trigonal Mn3Li7N6 [No. 162] / r2SCAN / volume 8.1 Å³ per atom
cubic CoBeCs2O4 [No. 216] / r2SCAN / formation energy -1.75 eV per atom
tetragonal MoFeO4Cl [No. 129] / r2SCAN+rVV10 / computed least direct gap 1.76 eV
monoclinic Mn2K2S3 [No. 11] / PBE / magnetic moment 0.00 μB per atom
monoclinic Bi5La3Se12 [No. 8] / HSE06 / computed least direct gap 1.83 eV
MnGaO3 [Cc] / r2SCAN+U / formation energy -2.05 eV per atom
tetragonal Li2SeCl6 [No. 136] / HSE06 / computed least direct gap 3.30 eV
monoclinic Ni3PbO6 [No. 12] / r2SCAN+rVV10 / computed band gap 0.33 eV
cubic Hg2As2O3 [No. 199] / HSE06 / computed band gap 0.00 eV
orthorhombic VMnO4 [No. 74] / r2SCAN+U / largest atomic moment 3.30 μB / magnetisation 0.00 T / lead of parallel spins over the best other order -4.3 meV per magnetic atom
cubic TlNa2K [No. 225] / r2SCAN / magnetic moment 0.00 μB per atom
tetragonal CdNa2GeO4 [No. 121] / r2SCANh / magnetic moment 0.00 μB per atom